Calculated properties

crystal  symmetry  method  electrons per atom (filled shells, Eu 5d)  electrons per atom (filled shells, Eu 4f)  band centre from the valence band top (filled shells, Eu 4f) [eV]  electrons per atom (filled shells, Ho 5d)  electrons per atom (filled shells, S 3p)  band centre from the valence band top (filled shells, S 3p) [eV]
orthorhombic Eu1 Ho2 S4  No. 62  r²SCAN  1.3  6.9  -0.07  1.8  4.7  -3.81